Calculated properties

Formula  Space group  Case  Theory  Remark  Result
the reaction Co(iPr-amd)2* → Co(iPr-amd)* + iPr-amd* on Co/Si-terminated CoSi(100) precovered with 1.9 N(CH3)2 per nm²  -  1.56 nm² cell, iPr-amd: N,N'-diisopropylacetamidinate  harmonic transition-state theory on rev-vdW-DF2  this method missed its lab check on clean surfaces' barriers; close to its periodic image, so may depend on the cell's size; the barrier may be far too high, as the path may not begin at the reactant's lowest pose; the surface itself rearranges; the layer rearranges into a higher form than its reference, and a lower one may exist; only an estimate, as no saddle converged; may be too fast, as any rise to the separated fragments isn't counted  base-10 logarithm of the forward reaction rate constant in s⁻¹ at 200 °C -10.8; base-10 logarithm of the forward reaction rate constant in s⁻¹ at 300 °C -6.6; base-10 logarithm of the forward reaction rate constant in s⁻¹ at 400 °C -3.7
interstitial O near the interface of HfO2 on Si(001)  -  0.7 Å into the Si from interface 1, the upper (001) face of Si against HfO2, bonded to 2 Si at charge 0, bonded to 1 Hf + 2 Si at charge -2  HISS  one site in one model; a metastable level in HSE06; not converged with the cell's size; the same calculation in HSE06 missed its lab check  E(-1/-2) − E$_{V}$, with E$_{V}$ of Si 0.68 eV
CoCp2 adsorbed on Si(100)-(2×1), with one NH2 and one H on each dimer, and every NH2 on the same side of the row  -  not dissociated, surface concentration 0.85E14 cm-2  r²SCAN+rVV10  -  adsorption-induced deformation energy of the surface 0.07 eV; adsorbate strain energy (distortion/interaction analysis) 0.01 eV; E$_{int}$ between the deformed adsorbate and surface -0.71 eV; adsorption energy contribution from nonlocal vdW correlation -0.40 eV
amorphous InGaZnO4 with 6.9 OH per nm²  -  band of the bend of OH bonded to Ga and In (the 3rd highest in wavenumber of 3 such; one mode per cell) at the reacting site after the step O-H* + O-SiH2(NEt2)* → (O)2SiH2* + HNEt2 (earlier: SiH2(NEt2)2 binds at O-H and loses NEt2 as HNEt2), 1.2 nm² cell  DFT (PBEsol)  not checked against measurements; one small patch, and a learned potential made the glass; the product may have lower forms  surface-normal component of the infrared intensity per cell 0.1 km/mol
4H-SiC  P6$_{3}$mc  complex of B at the Si position and Mg at the Si position (B$_\text{Si}$–Mg$_\text{Si}$), 4H polytype, charge 0, C1 symmetry, local vibrational mode: the 2nd highest of 3, in a phonon gap  r2SCAN meta-GGA  its lab check passed, but had no case like this; the ground state's spin is unsure  isotopic shift Δν in the harmonic approximation (¹⁰B relative to ¹¹B at the B atom of the defect) 5.6 cm⁻¹
the gas-phase ligand exchange Pt(CH3)Cl(CO)2 + Al(CH3)3 → Pt(CH3)2(CO)2 + Al(CH3)2Cl  -  -  CCSD(T)//ωB97X-D3(BJ)  not checked against measurements  heat of reaction ΔH at 298 K -77.6 kJ/mol
rutile SnO$_{2}$  -  Ir at the Sn position (Ir$_\text{Sn}$), μ$_{tot}$(q = +2) = 1 μB, μ$_{tot}$(q = +1) = 2 μB  HISS + one-dimensional multiphonon theory with HSE06 coupling  depends on where the coupling is taken; such values missed their lab check badly, and real capture can be far faster  direct NMP hole capture cross section, 300 K, charge state +1 4.3e-20 cm²
uncovered (0001) face of ruthenium  -  O atom (bonded to C; one of 3 alike) of intact adsorbed Cr(CO)6, adsorbed at a surface density of 0.99 × 10¹⁴ per cm²  RPBE ΔSCF on r²SCAN+rVV10 geometries  its lab check passed, but had no case like this; at best metastable, as a reacted form is lower; a charge-transfer final state, so the main line may lie higher  O 1s binding energy (referenced to the Fermi level, calibrated to one measured line) 532.71 eV
scission of surface-bound Al(CH3)Cl2 into surface-bound AlCl2 and CH3 on Rh(100)  -  -  optB88-vdW//rev-vdW-DF2  the same calculation in rev-vdW-DF2 missed its lab check; the saddle is mainly another motion than the bond's breaking  activation energy (E$_{a}$) relative to the adsorbed reactant state 0.10 eV; apparent activation barrier, referenced to the gas-phase reactant -2.23 eV
amorphous In-Ga-Zn oxide (In:Ga:Zn = 2:3:1)  -  O atom (bonded to 3 In; 2.85 Å from the defect) at interstitial H (charge -1; as a hydroxyl; nearest metals Ga at 2.5 Å, In at 2.7 Å, In at 2.8 Å, In at 3.0 Å and Ga at 3.0 Å)  LAK on r²SCAN geometries  such values missed their lab check; a learned potential made the glass; it may ionize in a larger cell; metals trap two of the electrons, and in HSE06 such forms are almost never as stable as charge +1  oxygen-17 quadrupolar coupling C_Q 4.08 MHz
C  Fd$\bar{3}$m  substitutional Ni (Ni$_\text{C}$), charge 0, spin 1, about C3v symmetry, nucleus: Ni with 4 C at 1.76 to 1.77 Å, part of the defect and with the most spin  PBEsol on HSE06 geometries  not checked against measurements  eQV_zz/h for ⁶¹Ni 74.9 MHz
pristine wurtzite ZnO(10$\bar{1}$0) surface  -  band of the symmetric Hf-O stretch of O bonded to Hf and three Zn (mixed with the Zn-O stretch of O bonded to Hf and three Zn; one mode per cell) at the reacting site after the step HfCl4 → HfCl3* + Cl*, slab model with a cell area of 1.3 nm²  DFT (PBEsol)  not checked against measurements; the product may have lower forms  surface-normal component of the infrared intensity per cell 45 km/mol
GaAs  -  Sb at the Ga position (Sb$_\text{Ga}$), lowest-energy structure taken separately for each charge  HSE06 hybrid DFT  -  isotropic elastic dipole in charge state 0 (positive for lattice expansion) 9.5 eV
unsupported 6-cation-layer HfO$_{2}$ (101) slab cleaved from the tetragonal P42/nmc phase  -  indexed on a 3.6 × 3.6 × 5.2 Å cell, with 2 H2O taken up on each face, doped with 2 La for Hf and 1 O vacancy per 45 Å² cell, dopants in the second cation layer at the face with the lower vacuum level before doping  LDA on r²SCAN+rVV10 geometries  the same calculation in r2SCAN+rVV10 missed its lab check; the doped film is only metastable with the dopants in the middle  segregation energy, E(La at site) − E(La at slab centre) 0.160 eV per La
bulk InP (F-43m) in which Al substitutes for 6.25% of the In (N_Al = 1.2×10²¹ cm⁻³)  -  neutral dopants in a periodic supercell, lattice constants fixed at the undoped r2SCAN+rVV10 values, without SOC  TASK on r²SCAN geometries  not checked against measurements  number of free carriers per dopant atom in the host bands 0.00
Mg-doped InAlP$_{2}$ (P-4m2, 1.4×10²¹ cm⁻³, 12.5% of Al sites substituted)  -  ordered alloy, periodic dopants in charge state q = 0, undoped lattice parameters from r2SCAN, w/o SOC  HSE06 on r²SCAN geometries  this method missed its lab check  computed shift in band-gap energy when the undoped host is given as many holes, balanced by a uniform negative background charge 0.011 eV; optical mass of the pristine host at the same hole density with compensating jellium 0.664 mₑ; unscreened plasma energy of the pristine host with as many holes and a uniform compensating background charge 1.68 eV
amorphous Si2N2O  -  reaction Si-N + HCl → Si-Cl + H-N of one molecule with one Si-N bond, at one 1.72 Å bond picked as typical, with the attacked Si bonded to 4 N, and the leaving N to 3 Si at angles of 118° and 128° to the bond  rev-vdW-DF2 on r²SCAN+rVV10 geometries  the same calculation in r2SCAN+rVV10 missed its lab check on reaction energies; a learned potential made the glass; other bonds change too; the molecule splits at another bond first; the attacked bond doesn't fully break  reaction energy relative to the gas-phase molecule and the pristine glass (negative = exothermic) 1.33 eV
Ti-N scission by H$_{3}$PO$_{4}$ at an oxidized Ti nitride surface (aqueous, cluster model TiF$_{3}$-NHTi(OH)$_{3}$)  -  3 additional explicit water molecules, 1 M etchant, pathway in which the metal first binds the incoming group  LC-ωPBE-D3(BJ)/SMD//B3LYP-D4  this method missed its lab check; includes the metal's uptake of water; the metal may hold too few waters; forms with a further bridge, which can be much lower, were left out  reactant-complex free energy at 25 °C, referenced to the free reactants -84.1 kJ/mol; activation free energy from the separated reactants to the first transition state (Ti–O bond formation) at 25 °C -57.3 kJ/mol; Gibbs free energy change from the separated reactants to the bond-intact intermediate bearing a new non-water ligand on the metal center at 25 °C -113.9 kJ/mol; ΔG(separated reactants → product complex) at 25 °C -172.6 kJ/mol
SiF$_{3}$CH$_{3}$(ads) on the mixed Ni–Si termination of NiSi(010) (unit cell edges b < a < c)  -  -  RPBE//rev-vdW-DF2  the same calculation in rev-vdW-DF2 missed its lab check  adsorption energy E$_{ads}$ (negative = bound) 0.14 eV; reaction energy of formation from gaseous CH$_{4}$, SiH$_{4}$, HF and H$_{2}$ -3.24 eV
β-Ga$_{2}$O$_{3}$  -  complex of Li at the Ga position and N at the O position (Li$_\text{Ga}$–N$_\text{O}$), charge +2, spin 1/2, on the Ga site with 4 O at a mean 1.84 Å and the O site with 3 Ga at a mean 1.87 Å, about C1 symmetry, nucleus: Ga with 4 O at 1.83 to 1.88 Å, 5.49 Å from the atom with the most spin  HSE06 hybrid DFT  the isotropic part lacks core polarization  ⁶⁹Ga isotropic hyperfine coupling 5.77 MHz; dipolar hyperfine coupling T(⁶⁹Ga) (A∥ = A$_{iso}$ + 2T) 0.50 MHz
monoclinic ZrO2  P21/c  Ga on Zr's site next to Sc on Zr's site, charge -1, spin 1/2, about C1 symmetry, nucleus: Zr with 7 O at 2.05 to 2.29 Å, 4.75 Å from the atom with the most spin  DD-PBE0 on HSE06 geometries  this charge is never the stable one  quadrupole interaction constant eQV_zz/h for zirconium-91 -27.8 MHz; local spin population from Voronoi analysis 0.001 electrons
clean C54-TiSi$_{2}$(001) slab  -  surface Ti atom (bonded to 7 Si, and to O of the adsorbate; 0.1 Å above the adsorbate-free surface's top heavy atom) beside intact adsorbed SiMe3(OMe), adsorbed at a surface density of 0.64 × 10¹⁴ per cm²  r²SCAN ΔSCF on r²SCAN+rVV10 geometries  its lab check passed, but had no case like this; the thin slab distorts; the surface is metastable, as it has a lower form; at best metastable, as a reacted form is lower; a bond of the surface opens  ΔBE(Ti 2p3/2) vs. the substrate peak 0.74 eV; initial-state contribution to the Ti 2p3/2 core-level shift relative to the substrate peak 1.13 eV; screening component of the substrate-referenced titanium 2p3/2 binding-energy shift -0.39 eV
HNMe2 adsorbed on Pt(111), with a quarter layer of O in fcc hollows (2×2)  -  not dissociated, surface concentration 0.94E14 cm-2  r²SCAN+rVV10  -  shortest bond from adsorbate N to surface Pt 2.18 Å; largest change in carbon-nitrogen bond length on adsorption 0.030 Å
α-Al$_{2}$O$_{3}$  -  Co at the Al position (Co$_\text{Al}$), charge -1, spin 3/2, about C3 symmetry, nucleus: Al with 6 O at 1.81 to 1.99 Å, 3.18 Å from the atom with the most spin, mean of 3 alike  r²SCAN on HSE06 geometries  the isotropic part lacks core polarization  isotropic hyperfine parameter a for ²⁷Al -0.26 MHz; ²⁷Al anisotropic hyperfine constant b (A∥ = a + 2b) 0.58 MHz